DFT results

## H-terminated Si(110) except at the reaction site, reaction SiHCl3(g) → SiHCl2* + Cl* (dissociative adsorption) at two bonded surface atoms (bare Si and bare Si), surface supercell of 1.25 nm²
rev-vdW-DF2//r2SCAN+rVV10 results
remark: r2SCAN+rVV10 missed its lab check on barriers
ΔE‡ (from the adsorbed state): 0.20 eV
ΔE‡ measured from the infinitely separated reactants: -0.17 eV
reverse barrier height E_b,rev: 2.04 eV
overall energy barrier (largest rise from any state to a later one): 0.20 eV

## AlN(10-10) surface terminated by one NH2 per top-layer Al and one H per top-layer N, reaction N-AlCl2* + N2H4 → N-AlCl(NHNH2)* + HCl (co-reactant's ligand exchange; following N-H* + AlCl3 → N-AlCl2* + HCl; the grafted Al is bonded to one N and two NH2 of the surface), surface supercell of 0.93 nm²
RPBE//r2SCAN+rVV10 results
remark: r2SCAN+rVV10 missed its lab check on barriers; a higher saddle may lie on the way
ΔE‡ (from the adsorbed state): 0.87 eV
ΔE‡ measured from the infinitely separated reactants: 0.88 eV
reverse reaction barrier measured from an intermediate: 0.62 eV
energetic span of the reaction path, desorption included (largest rise from any state to a later one): 1.38 eV

## amorphous SiO2 slab with an areal density of 4.1 OH per nm², etch step (*O)2SiF2 + HF(g) → (*O)SiF3 + *OH (HF breaking the Si-O back bond), reactant-state bonds at one Si centre: r(Si–F) = 1.58/1.58 Å, r(Si–O) = 1.59/1.61 Å, cell area = 1.45 nm²
ωB97M-V//r2SCAN+rVV10 with a CCSD(T) cluster correction results
remark: r2SCAN+rVV10 missed its lab check on barriers; one patch of a glass that a learned potential made; one site of one small amorphous model; the surface is metastable, as it has a lower form
barrier height measured from the adsorbed state: 0.98 eV
relative energy of the transition state, with the separated reactants as zero: 0.68 eV
transition-state energy relative to the final state, E_TS − E_FS: 0.95 eV
overall barrier (largest rise from any state to a later one): 0.98 eV

## a-Si3N4 with 4.3 NH2/nm² and 4.3 NH/nm², reaction SiH2I2 → SiH2I* + I*, supercell area of 1.16 nm²
rev-vdW-DF2//r2SCAN+rVV10 results
remark: r2SCAN+rVV10 missed its lab check on barriers; its edge-sharing tetrahedra may be unusually reactive; one patch of a glass that a learned potential made; the adsorbed molecule has a nearly broken bond; the slab has a lower form
barrier height measured from the adsorbed state: 0.89 eV